Simulation summary

Within MACE-MPA-0 (machine-learned potential), AlB2-type zirconium boride ((10$\bar{1}$0)-plane biaxial strain: +1%) is found to have a lowest ω$_{opt}$(Γ) (< 0 if imaginary) of 393.5 cm^-1.

Ga$_{3}$PAsSb in C222$_{1}$, #20 was studied in r2SCAN, where its lowest ω$_{opt}$(Γ) (< 0 if imaginary) equals 69.09 cm^-1, its average κ$_{L}$ at 300 K equals 22.95 W m⁻¹ K⁻¹ and its lattice thermal conductivity (κ$_{xx}$ + κ$_{yy}$ + κ$_{zz}$)/3 at 300 K with one isotope per element equals 23.50 W m⁻¹ K⁻¹.

Within PBEsol, Ti$_{6}$BP$_{2}$ in P$\bar{6}$2m, #189 is found to have a lowest ω$_{opt}$(Γ) (< 0 if imaginary) of 214.1 cm^-1, a phonon resistivity ρ$_{ph}$ perpendicular to c at T = 300 K of 62.35 μΩ·cm, a phonon-limited electrical resistivity ρ$_{c}$ at 300 K of 10.29 μΩ·cm, a dimensionless electron–phonon coupling λ$_{el}$-ph of 0.111 and a mean free path of electrons at 300 K of 13.11 nm.

Mn2B in I4/mcm was studied in CHGNet 0.3.0 (machine-learned potential), where its lowest ω$_{opt}$(Γ) (< 0 if imaginary) equals -272.8 cm^-1.